Calculated properties

We ran ωB97M-V//ωB97X-D3(BJ) on the gas-phase dissociative ionization e⁻ + TaCl4(OPh) → TaCl4⁺ + OPh + 2 e⁻ (remark: not checked against measurements) and found that its thermochemical threshold energy at 0 K is 10.42 eV.
We ran r2SCAN-D4//ωB97X-D3(BJ) on the gas-phase dissociative ionization e⁻ + HfCp → Hf⁺ + Cp + 2 e⁻ (remark: not checked against measurements; an atom's spin-orbit lowering may be too small) and found that its thermochemical threshold energy at 0 K is 10.80 eV.
When the gas-phase dissociative electron attachment e⁻ + C6H5Cl → C6H4Cl (SMILES Clc1[c]cccc1) + H⁻ (parent molecule: chlorobenzene) is calculated with B2GP-PLYP-D3(BJ)//ωB97X-D3(BJ) (remark: not checked against measurements), the thermochemical threshold energy at 0 K is 4.35 eV.
When the gas-phase dissociative ionization e⁻ + GeMe3(vinyl) → GeMe2(vinyl)⁺ + CH3 + 2 e⁻ is calculated with CCSD(T)//ωB97X-D3(BJ) (remark: not checked against measurements), the thermochemical threshold energy at 0 K is 9.68 eV.
We ran ωB97M-V//ωB97X-D3(BJ) on the gas-phase dissociative ionization e⁻ + SiMe2(NH2)2 → SiMe2(NH2)⁺ + NH2 + 2 e⁻ (remark: not checked against measurements) and found that its thermochemical threshold energy at 0 K is 10.30 eV.
We ran r2SCAN-D4//ωB97X-D3(BJ) on the O-loss channel forming TiBr⁻ in DEA to gaseous TiOBr (remark: not checked against measurements) and found that its thermochemical threshold energy at 0 K is 6.15 eV.
When the gas-phase ion-pair formation e⁻ + GeHEt2 → GeEt2⁺ + H⁻ + e⁻ is calculated with CCSD(T)//ωB97X-D3(BJ) (remark: not checked against measurements), the thermochemical threshold energy at 0 K is 9.30 eV.
We ran B2GP-PLYP-D3(BJ)//ωB97X-D3(BJ) on the gas-phase dissociative electron attachment e⁻ + InMe3(PH3) → InMe3⁻ + PH3 (remark: not checked against measurements) and found that its thermochemical threshold energy at 0 K is 0.16 eV.
When the gas-phase dissociative ionization e⁻ + AlBr3(py) → AlBr2(py)⁺ + Br + 2 e⁻ (py: pyridine) is calculated with ωB97M-V//ωB97X-D3(BJ) (remark: not checked against measurements), the thermochemical threshold energy at 0 K is 9.96 eV.
We ran ωB97M-V//ωB97X-D3(BJ) on the gas-phase dissociative ionization e⁻ + SiH2(nBu) → SiH(nBu) + H⁺ + 2 e⁻ (remark: not checked against measurements) and found that its thermochemical threshold energy at 0 K is 16.16 eV.
When the gas-phase ion-pair formation e⁻ + Hf(NMe2)3(OiPr) → Hf(NMe2)2(OiPr)⁺ + NMe2⁻ + e⁻ is calculated with B2GP-PLYP-D3(BJ)//ωB97X-D3(BJ) (remark: not checked against measurements), the thermochemical threshold energy at 0 K is 9.01 eV.
We ran r2SCAN-D4//ωB97X-D3(BJ) on the gas-phase dissociative electron attachment e⁻ + C6F12O → i-C3F7⁻ + CF3CF2CO (parent molecule: perfluoro(2-methyl-3-pentanone)) (remark: not checked against measurements) and found that its thermochemical threshold energy at 0 K is 0.62 eV.
We ran ωB97M-V//ωB97X-D3(BJ) on the gas-phase dissociative ionization e⁻ + C2F5CH=CH2 → CH2CHCF2CF2 + F⁺ + 2 e⁻ (parent molecule: 3,3,4,4,4-pentafluoro-1-butene) and found that its thermochemical threshold energy at 0 K is 22.83 eV.
When the gas-phase ion-pair formation e⁻ + TiEtCl → TiCl⁻ + C2H5⁺ + e⁻ is calculated with PBE0-D3(BJ)//ωB97X-D3(BJ) (remark: not checked against measurements), the thermochemical threshold energy at 0 K is 9.65 eV.
We ran ωB97M-V//ωB97X-D3(BJ) on dissociative electron capture by gaseous HfOF2 to give HfOF + F⁻ (remark: not checked against measurements) and found that its thermochemical threshold energy at 0 K is 3.05 eV.
When the gas-phase dissociative electron attachment e⁻ + Rh(Me-amd)(C2H4)2 → Rh(C2H4)2 + Me-amd⁻ (Me-amd: N,N'-dimethylacetamidinato) is calculated with ωB97M-V//ωB97X-D3(BJ) (remark: not checked against measurements), the thermochemical threshold energy at 0 K is 1.47 eV.
When the gas-phase dissociative electron attachment e⁻ + NHEt → MeCH=NH + H⁻ (parent molecule: ethylaminyl radical) is calculated with CCSD(T)//ωB97X-D3(BJ) (remark: not checked against measurements), the thermochemical threshold energy at 0 K is 0.37 eV.
When the I⁻ + SiCl2⁺ ion-pair channel of gas-phase SiCl2I under electron impact is calculated with r2SCAN-D4//ωB97X-D3(BJ) (remark: not checked against measurements), the thermochemical threshold energy at 0 K is 8.03 eV.
We ran PBE0-D3(BJ)//ωB97X-D3(BJ) on the gas-phase ion-pair formation e⁻ + SiHCl → SiCl⁺ + H⁻ + e⁻ (remark: not checked against measurements) and found that its thermochemical threshold energy at 0 K is 9.81 eV.
We ran r2SCAN-D4//ωB97X-D3(BJ) on the gas-phase dissociative ionization e⁻ + TaOF2 → TaOF + F⁺ + 2 e⁻ (remark: not checked against measurements) and found that its thermochemical threshold energy at 0 K is 24.34 eV.
When dissociative electron capture by gaseous NiFCl to give NiCl + F⁻ is calculated with ωB97M-V//ωB97X-D3(BJ) (remark: not checked against measurements; an electronic state is unsure), the thermochemical threshold energy at 0 K is 1.28 eV.
When dissociative electron capture by gaseous RuF2Cl to give RuF2 + Cl⁻ is calculated with ωB97M-V//ωB97X-D3(BJ) (remark: not checked against measurements), the thermochemical threshold energy at 0 K is -1.16 eV.
When dissociative ionization of gaseous RuCl2Br2 into RuCl2Br + Br⁺ + 2 e⁻ by electron impact is calculated with CCSD(T)//ωB97X-D3(BJ) (remark: not checked against measurements; some of this molecule's thresholds have a large triples correction), the thermochemical threshold energy at 0 K is 13.60 eV.
When the gas-phase dissociative electron attachment e⁻ + SiEt(NMe2) → SiEt + NMe2⁻ is calculated with PBE0-D3(BJ)//ωB97X-D3(BJ) (remark: not checked against measurements), the thermochemical threshold energy at 0 K is 3.45 eV.